vdW-DF-C09 predicts that TiPt4Se5Te5 in P3m1 has a density of states within about 0.4 eV of the Fermi level of 0.432 states/eV per atom, a spin polarisation near the Fermi level of 2.11 % and a largest spin moment on one atom of 0.056 μB.
DFT (r2SCAN) gives a neutral Hf vacancy in ordered Hf0.5Zr1.5N in P-3m1, No. 164 (36-atom cell) a density of states within about 0.4 eV of the Fermi level of 0.662 states/eV per atom.
hybrid DFT (HSE06) gives the (100) surface of Pt8In in I4/mmm (8.4 Å film) a work function of 5.26 eV.
optB88-vdW gives a neutral Sn-on-Pd antisite in Pd2CuSn in P4/mmm (32-atom cell) a density of states within about 0.4 eV of the Fermi level of 0.441 states/eV per atom.
HSE06+D3(BJ) predicts that a neutral S-on-W antisite in NbWMoS6 in P3m1 (36-atom cell) has a density of states within about 0.4 eV of the Fermi level of 0.295 states/eV per atom.
PET-OMat-S+D3(BJ) (machine-learned potential) predicts that the neutral As self-interstitial in ordered In0.75Ga0.25As0.75Sb0.25 in P1, No. 1 (32-atom cell, from the pure elements) has a formation energy of 1.66 eV.
DFT (r2SCAN) predicts that the (010) Ag5IrSc6 surface in Cmmm, No. 65 (21.4 Å film) has a work function of 3.71 eV.
SevenNet-0 (machine-learned potential) gives Sb replacing P in LaPRh in I4_1md, No. 109 (1 in 10) a substitution energy of 0.95 eV.
vdW-DF2 gives the (110) CaSr5 surface in P4/mmm, No. 123 (13.1 Å film) a work function of 2.78 eV.
r2SCAN+D3(BJ) predicts that Br replacing Te (site 1 of 4) in ordered InTe0.5Se0.375S0.125 in P3m1, No. 156 (1 in 12) has a computed widest gap near the Fermi level of 0.458 eV and a computed gap between filled and empty levels of 0.000 eV.
rev-vdW-DF2 predicts that Ag3Hf2Pt2Sc in Amm2, No. 38 (remark: doubtful: it includes the strain energy of another functional's geometry) has an energy of mixing from Sc3Pt2Ag3 and Hf3Pt2Ag3 in the P-62m structure of -5.557 meV/atom.
DFT (PBEsol) predicts that the (100) ordered Zr0.75Ti0.25N surface in I4/mmm, No. 139 (11.2 Å film) has a density of states within about 0.2 eV of the Fermi level of 0.383 states/eV per atom.